First-principles data

formula & space group & system & functional & remark & result \\
\hline
monoclinic ZrO2 & P21/c & Cl on O's site next to interstitial F, charge 0, on the O site with 3 Zr at 2.05 to 2.16 Å, atom: Zr with 6 O at 2.05 to 2.34 Å, 1 F at 2.35 Å and 1 Cl at 2.90 Å, 2.2 Å from the defect & r2SCAN ΔSCF & such values missed their lab check, which had only other elements & Zr 3d core-electron binding energy shift (ΔCEBE) relative to the pristine lattice 0.34 eV; initial-state component of the zirconium 3d XPS chemical shift, referenced to the defect-free host 0.41 eV; screening contribution to the Zr 3d binding-energy shift with respect to the pristine crystal -0.07 eV \\
α-quartz SiO2 & P3221 & Zr on Si's site next to interstitial Li, charge +1, atom: Zr with 4 O at 1.91 to 1.99 Å, part of the defect & r2SCAN ΔSCF & such values missed their lab check, which had only other elements & Zr 3d XPS chemical shift vs. Zr on the Si site (q = 0) 1.28 eV; Zr 3d initial-state CLS vs. Zr_Si (q = 0) 1.32 eV; final-state contribution to the Zr 3d core-level shift relative to Zr on the Si site in charge state 0 -0.04 eV \\
amorphous ZrO2 on amorphous Al2O3 & - & Zr atom (bonded to 7 O at 2.06 to 2.45 Å; 2.1 Å from the defect's centre; 0.5 Å into the amorphous ZrO2 from the interface) at an O vacancy (charge +2; 0.6 Å into the amorphous ZrO2 from the interface) in a stack & r2SCAN ΔSCF on HSE06 geometries & atoms' shifts narrowly missed their lab check; one small model of the interface; includes a wider rearrangement of the stack & Zr 3d binding energy shift with respect to the same atom without the defect 0.81 eV \\
HZO (HfZrO4) & Pc & C_O–H_i center, polar orthorhombic phase, Hf and Zr in alternate (001) planes, charge +1, on the O site with 2 Zr at 2.04 to 2.16 Å and 1 Hf at 2.13 Å, atom: Zr with 6 O at 2.03 to 2.27 Å and 1 C at 2.12 Å, 2.1 Å from the defect & HSE06 ΔSCF on r2SCAN geometries & such values missed their lab check, which had only other elements & Zr 3d core-electron binding energy shift (ΔCEBE) relative to the pristine lattice -0.86 eV \\